I4/mmm TaNi2(001) on I-42d SiO2(001) by r2SCAN+rVV10 -> minimum interfacial distance 1.90 Å, interface dipole (ID) -3.91 eV
interface between HfTi and a-HfO2 by r²SCAN (remark: a learned potential made the glass; this method failed a lab check: effective work function on HfO₂) -> effective work function 3.564 eV
Cmc21 SrBi2Ta2O9(100) on Fm-3m SrO(100) by r2SCAN+rVV10 with HSE06 band edges -> VBO (SrBi2Ta2O9 − SrO) -0.44 eV, CBO (SrBi2Ta2O9 − SrO) -1.48 eV
Co_Ni substitutional defect at the interface between NiSi(001) and Si(001), at a coverage of 1.12 × 10¹⁴ atoms cm⁻² by HSE06 (remark: the contact is strongly strained; an idealized interface; the same calculation in r2SCAN failed its lab check) -> energy difference (Ni site in the 3rd atomic plane of NiSi minus main interface site) 0.10 eV, E(Ni site, 4th atomic layer of NiSi) − E(main interface site) 0.00 eV, energy change on moving the impurity from the main interface site to the Ni site in the bulk of NiSi -0.01 eV
two-layer Ta3IrSe8 slab by r2SCAN+rVV10 -> normal stiffness per unit area 59.0 GPa/nm, in-plane interlayer spring constant per unit area (k∥) 19.1 GPa/nm, interlayer gap d_gap (nucleus to nucleus) 2.764 Å
P4/nmm HfSiS(001) on P-43m Cu3VS4(100) by r2SCAN+rVV10 with HSE06 band edges (remark: this method failed a lab check: a barrier's change between two metals on one substrate) -> Schottky barrier to the conduction band 1.39 eV, Schottky barrier to the valence band 0.61 eV
amorphous Mg0.6Hf0.4O1.4 on monolayer MoS2 by dielectric-dependent PBE0 (remark: a learned potential made the glass; this method failed its lab check) -> calculated electronic band gap of the insulating layer 6.211 eV
P63/mmc Ta2AlC(0001) on P-1 In4Sn3O12(001) by r2SCAN+rVV10 -> minimum interfacial distance 1.85 Å, interface dipole (ID) 0.35 eV
Fm-3m Rh(100) on 4H SiC(10-10) by r2SCAN+rVV10 -> minimum interfacial distance 2.00 Å, interface dipole (ID) -0.05 eV
TaB/GaAs(001) metal-semiconductor junction by r2SCAN with HSE06 band edges (remark: this method failed its lab check) -> Schottky barrier to the conduction band 0.75 eV, Schottky barrier to the valence band 0.47 eV
AuSn/InGaAs2(001) metal-semiconductor junction by r²SCAN -> interface energy per unit area 0.61 J/m²
CuPd(110)/polar orthorhombic hafnia-type HfO2(110) interface by r2SCAN+rVV10 -> equilibrium interfacial distance d0 2.06 Å